Within DFT-r2SCAN, the (110) surface of V5Cr4Ni (P4/mmm) (4.1 Å film) is found to have a work function φ of 4.67 eV.